Simulation summary

monoclinic HfO2, Hf-site Nb complexed with Hf-site Sc, charge +1, spin 1/2, about C1 symmetry, nucleus: O with 2 Hf at 2.04 Å and 1 Sc at 2.13 Å, 2.71 Å from the atom with the most spin by r²SCAN on HSE06 geometries (remark: in a test radical the isotropic part was over 25% off the all-electron value) -> a_iso(¹⁷O) -12.0 MHz, anisotropic part b of the ¹⁷O hyperfine interaction (A∥ = a_iso + 2b) -12.7 MHz
the reaction AlH3(N(CH3)3)* → AlH3* + N(CH3)3* on Al/Sc-terminated Al3Sc(111) precovered with 6.9 Cl per nm², 1.16 nm² cell by harmonic transition-state theory on optB88-vdW//rev-vdW-DF2 (remark: the same calculation in rev-vdW-DF2 missed its lab check on clean surfaces' barriers; only an estimate, as no saddle converged; may be too fast, as any rise to the separated fragments isn't counted) -> log10 of the reactive uptake coefficient at 300 °C, excluding site blocking by the layer -0.1
diamond cubic Si [Fd-3m], Bi on Si's site next to interstitial Si, net spin 1 μB at charge 0 and 0 μB at charge -1 by DD-r²SCAN (remark: it has rearranged away from the named sites; such barriers missed their lab check, and real ones can be far lower) -> classical barrier for electron capture at charge state 0 (configuration-coordinate diagram) 0.48 eV, activation barrier for capture of an electron at charge 0, Marcus model 0.30 eV
GaN:Sb (P63mc, [Sb] = 1.2×10²¹ cm⁻³, 2.78% of N sites), non-SOC calculation, ordered array of neutral impurities, host at its undoped r2SCAN lattice constants by LAK on r²SCAN geometries (remark: not checked against measurements) -> theoretical mean energy of the lowest impurity band in the gap above the valence band edge 0.75 eV, theoretical onset of the lowest impurity band in the gap relative to E_VBM 0.45 eV, theoretical lowest gap impurity band, upper edge above the VBM 1.33 eV, occupation of the lowest impurity band in the band gap 100 %, share on Sb of the lowest impurity band in the gap 38 %, localization on the atoms neighbouring Sb of the lowest in-gap impurity band 18 %
Ir [#225], (111) cleavage through a layer of substitutional Hf on Ir sites, Γ_Hf = 3.91 nm⁻² (1 per 4 primitive 2D cells), cell charge q = 0, cleaved between atomic planes spaced by 2.22 Å by DFT (r2SCAN) (remark: not checked against measurements) -> change in unrelaxed cleavage energy per Hf atom with respect to the pristine crystal 0.18 eV, theoretical cohesive strength for rigid-block separation 41.0 GPa, relative change in cohesive strength (peak traction) vs. the pure crystal -3.3 %
amorphous Ga-Zn-O with Ga:Zn = 5:1, O atom (bonded to 3 Ga; 3.21 Å from the defect) at an O vacancy with one H 2.2 Å away (charge -1; as H on metal; the missing O was bonded to 2 Ga and 1 Zn; the metals nearest to the vacant site are Ga at 1.4 Å, Ga at 1.6 Å, Zn at 2.4 Å, Ga at 2.7 Å and Zn at 3.1 Å) by DFT (r2SCAN) (remark: not checked against measurements; a learned potential made the glass; metals trap two of the electrons; without the cell's charged background, about 0.2 eV higher per unit of positive charge; with the core hole its sign may differ) -> O 1s binding energy shift without final-state effects, relative to the O average in the defect-free film 0.01 eV, change in the atom's initial-state O 1s binding energy on introducing the defect -0.29 eV
individual Sb adatom at the Ru(0001) B-step with triangular microfacets by DFT (PBEsol) (remark: not checked against measurements) -> adatom adsorption energy at the lower step edge, referenced to the isolated atom (negative if bound) -5.593 eV
α-cristobalite SiO2(101) with 4.9 single silanols per nm², band of the Si-O stretch of OH bonded to Si (mixed with the bend of OH bonded to Si; motion of the slab's own bonds; the higher in wavenumber of 2 such; one mode per cell) at the reacting site after the step O-Hf(C5H5)(NMe2)2* → O-HfH(C5H5)(NMe2)* + MeN=CH2 (earlier: HfCp(NMe2)3 binds at O-H and loses NMe2 as HNMe2), 1.6 nm² cell by rev-vdW-DF2 (remark: such values missed their lab check in r2SCAN+rVV10; the product may have lower forms) -> harmonic vibrational wavenumber ν̃ 964 1/cm
zirconium carbide (ZrC) [#225], C-site In, element-rich limits at μi = μi(pure element) or where a vacancy formation energy reaches zero, other compounds neglected by PBEsol on r²SCAN geometries (remark: not checked against measurements) -> solution energy of In under Zr-rich conditions, relative to bulk In 4.42 eV, solution energy of In under C-rich conditions, relative to bulk In 5.39 eV
α-Al2O3, W interstitial, μ_tot(q = +6) = 0 μB, μ_tot(q = +5) = 1 μB, q = +5 in a metastable atomic configuration by hybrid DFT (HSE06) (remark: the same atoms are lower as another defect; one charge is never the lowest (negative U); an unsure charge correction) -> trap level Et − Ev (+6/+5) 0.23 eV, trap depth Ec − Et (+6/+5) 7.88 eV
Cl⁻-mediated splitting of MoO2(OH)-OMoO2OH (MoO3 model cluster) at its Mo–O bond under aqueous conditions, 3 additional explicit waters, etchant concentration 1 mol/L, via initial coordination of the entering group to the metal by LC-ωPBE-D3(BJ)/SMD//B3LYP-D4 (remark: this method missed its lab check; includes the metal's uptake of water; the metal may hold too few waters; forms with a further bridge, which can be much lower, were left out) -> Gibbs free energy of the reactant complex relative to the separated reactants at 25 °C -17.8 kJ/mol, relative Gibbs energy of TS1 (Mo-Cl formation, 25 °C, separated reactants taken as zero) 2.0 kJ/mol, Gibbs energy with respect to the infinitely separated reactants of the intermediate with the bond intact and a new group other than water coordinated to the metal at 25 °C -18.0 kJ/mol, G(product complex) − G(separated reactants) at 25 °C 4.2 kJ/mol
the reaction SiCl4* → SiCl3* + Cl* on Rh(100) by RPBE//rev-vdW-DF2 (remark: the saddle is mainly another motion than the bond's breaking; further bonds break past the saddle) -> saddle-point energy with respect to the gaseous reactant 0.85 eV
formation of MoH(GeH3)Cl4 from MoCl4 and GeH4 by gas-phase oxidative addition by ωB97M-V//ωB97X-D3(BJ) -> Eckart tunnelling factor κ for the highest singlet-path TS at 100 °C 1, Eckart tunnelling factor κ for the highest singlet-path TS at 200 °C 1, Eckart tunnelling factor κ for the highest singlet-path TS at 300 °C 1, Eckart tunnelling factor κ for the highest singlet-path TS at 400 °C 1
entrance-channel complex of the gas-phase NiCl2 + PH3 → Ni(PH2)Cl + HCl protolysis, S = 1 by ωB97M-V//ωB97X-D3(BJ) (remark: not checked against measurements) -> ΔH_298 with respect to the isolated reactants -79.8 kJ/mol
amorphous Ga-Zn oxide (Ga:Zn = 1:2), Zn atom (with a share of the trapped electrons; neighbours O at 1.90, 1.99 and 2.29 Å; nearest metal Zn at 2.40 Å; 1.69 Å from the defect) at an O vacancy (charge 0; the missing O was bonded to 1 Ga and 3 Zn; nearest metals Zn at 1.7 Å, Zn at 1.8 Å, Zn at 1.9 Å, Ga at 3.0 Å and Zn at 3.2 Å) by HSE06 ΔSCF on r²SCAN geometries (remark: not checked against measurements; a learned potential made the glass; includes a lasting rearrangement of the glass) -> Zn 2p XPS binding energy shift vs. the mean over Zn atoms in the defect-free film -0.11 eV
intermetallic ScAl [#221], W solute, element-rich limits at μi = μi(pure element) or where a vacancy formation energy reaches zero, other compounds neglected by PBEsol on r²SCAN geometries (remark: the same calculation in r2SCAN missed its lab check; this route is in doubt) -> equilibrium activation energy Q for diffusion via Sc vacancies in the Sc-rich limit, measured from its lowest-energy site 5.19 eV, activation energy for Al-vacancy-mediated diffusion at equilibrium under Sc-rich conditions, referenced to the most stable site 3.56 eV, activation energy for Sc-vacancy-mediated diffusion at equilibrium under Al-rich conditions, referenced to the most stable site 2.39 eV, equilibrium activation energy Q for diffusion via Al vacancies in the Al-rich limit, measured from its lowest-energy site 4.50 eV
the product complex of the gas-phase protolysis PtF5I + HI → PtF4I2 + HF, triplet by ωB97X-D3(BJ) -> entropy change from the isolated reactants at 298 K and 1 bar -123.1 J/(mol K), fluorine–hydrogen interatomic distance for the additional bond joining the reactants 1.39 Å, Mayer bond order for the additional inter-reactant F-H bond 0.20, fluorine–iodine interatomic distance for the additional bond joining the reactants 2.59 Å, Mayer bond order for the additional inter-reactant F-I bond 0.21, interatomic distance of the additional I···I contact between the reactants 5.11 Å
amorphous In-Zn oxide (In:Zn = 1:2), O atom (bonded to 3 In and 1 Zn at 2.04 to 2.40 Å), defect-free, quenched sample 4 by r²SCAN with semicore states (remark: such values missed their lab check; a learned potential made the glass) -> ¹⁷O NMR quadrupolar coupling parameter C_Q 4.54 MHz
reaction Ni(tmeda)Cl2* → Ni(CH3N(CH2)CH2CH2N(CH3)CH3)Cl2* + H* on Al/Ni-terminated NiAl(110) precovered with 11.0 H per nm², 1.64 nm² cell, tmeda: tetramethylethylenediamine by harmonic transition-state theory on RPBE//rev-vdW-DF2 (remark: any barrier to entering the layer is left out; may be too fast, as any rise to the separated fragments isn't counted; may be bound too weakly, as this method favours another spin) -> log10 of the reactive uptake coefficient at 300 °C, excluding site blocking by the layer -20.8
amorphous In-Ga-Zn oxide (In:Ga:Zn = 1:3:6), Ga atom (bonded to 4 O; 3.90 Å from the defect) at an O vacancy holding one H (charge -1; as H on metal; the missing O was bonded to 1 In, 1 Ga and 2 Zn; nearest metals Zn at 1.6 Å, Zn at 1.8 Å, Ga at 2.2 Å, In at 2.3 Å and Zn at 2.6 Å) by DFT (r2SCAN) (remark: such values missed their lab check; a learned potential made the glass; it may ionize in a larger cell; metals trap two of the electrons, and in HSE06 such forms are almost never as stable as charge +1) -> nuclear quadrupole coupling constant C_Q of ⁷¹Ga -7.8 MHz, asymmetry parameter η of the electric field gradient tensor 0.74
wurtzite GaN [P63mc], Cd on Ga's site next to Cd on Ga's site, charge +1, spin 3/2, about C1 symmetry, nucleus: N with 2 Ga at 1.90 to 1.91 Å and 2 Cd at 2.14 to 2.17 Å, with the most spin by hybrid DFT (HSE06) -> smallest-magnitude principal value of the ¹⁴N hyperfine tensor -1.75 MHz, ¹⁴N principal hyperfine coupling constant (middle by magnitude) -2.82 MHz, largest-magnitude principal component of the nitrogen-14 hyperfine interaction 22.1 MHz, core spin-polarisation contribution to the ¹⁴N Fermi contact term -9.65 MHz
FSG (SiOF) with 7 at.% F (modeled as Si36F8O68), reaction Si-F + H2S → Si-SH + HF of one molecule with one Si-F bond, at one Si–F bond of length 1.58 Å chosen for a low saddle-point energy, with nearest neighbours 1 F and 3 O for the attacked atom and 1 Si for the leaving atom by r²SCAN+rVV10 (remark: this method missed its lab check on reaction energies; the glass is a bond-switching model) -> reaction free energy (25 °C, 1 bar of each gas, by-product in the gas phase) 0.92 eV, reaction free energy (400 °C, 1 bar of each gas, by-product in the gas phase) 0.94 eV, reaction free energy (900 °C, 1 bar of each gas, by-product in the gas phase) 0.95 eV
HfSiO4 [#141], Si-site B complexed with Si-site B, charge -1, spin 1/2, about C1 symmetry, nucleus: B with 4 O at 1.44 to 1.63 Å, part of the defect, 1.63 Å from the atom with the most spin by r²SCAN on HSE06 geometries (remark: this charge is never the stable one) -> CQ(¹¹B) 1.65 MHz, Voronoi spin population of the atom -0.016 electrons
4H-SiC [P63mc], C on Si's site next to F on C's site, on the hexagonal site of Si and the quasi-cubic site of C, net spin 1 μB at charge 0 and 0 μB at charge -1 by r²SCAN + one-dimensional multiphonon theory with HSE06 coupling (remark: such values missed their lab check badly, and real capture can be far faster) -> direct nonradiative multiphonon electron capture cross section at room temperature, initial charge state 0 2.2e-15 cm²